Simulation summary

- CsTbZnSe3 (Cmcm): r2SCAN+rVV10 Cs rms displacement from equilibrium along a, ⟨u_a²⟩^(1/2), at 298 K 0.132 Å, b-axis RMS displacement of Cs at 298 K 0.128 Å, root-mean-square displacement of cesium along the c axis at 298 K 0.180 Å, Tb rms displacement from equilibrium along a, ⟨u_a²⟩^(1/2), at 298 K 0.088 Å, b-axis RMS displacement of Tb at 298 K 0.121 Å, root-mean-square displacement of terbium along the c axis at 298 K 0.091 Å
- Sr2TeF2 (I4/mmm): r2SCAN root-mean-square displacement of strontium along the c axis at 298 K 0.099 Å, 298 K rms displacement ⟨u_⊥c²⟩^(1/2) of strontium atoms 0.096 Å, root-mean-square displacement of tellurium along the c axis at 298 K 0.110 Å, 298 K rms displacement ⟨u_⊥c²⟩^(1/2) of tellurium atoms 0.100 Å, root-mean-square displacement of fluorine along the c axis at 298 K 0.109 Å, 298 K rms displacement ⟨u_⊥c²⟩^(1/2) of fluorine atoms 0.104 Å
- TlHoS2 (R-3m): r2SCAN+rVV10 root-mean-square displacement of thallium along the c axis at 298 K 0.156 Å, 298 K rms displacement ⟨u_⊥c²⟩^(1/2) of thallium atoms 0.143 Å, root-mean-square displacement of holmium along the c axis at 298 K 0.098 Å, 298 K rms displacement ⟨u_⊥c²⟩^(1/2) of holmium atoms 0.081 Å, root-mean-square displacement of sulfur along the c axis at 298 K 0.095 Å, 298 K rms displacement ⟨u_⊥c²⟩^(1/2) of sulfur atoms 0.092 Å
- Cu2CdSiSe4 (I-42m): r2SCAN root-mean-square displacement of copper along the c axis at 298 K 0.142 Å, 298 K rms displacement ⟨u_⊥c²⟩^(1/2) of copper atoms 0.134 Å, root-mean-square displacement of cadmium along the c axis at 298 K 0.140 Å, 298 K rms displacement ⟨u_⊥c²⟩^(1/2) of cadmium atoms 0.125 Å, root-mean-square displacement of silicon along the c axis at 298 K 0.091 Å, 298 K rms displacement ⟨u_⊥c²⟩^(1/2) of silicon atoms 0.092 Å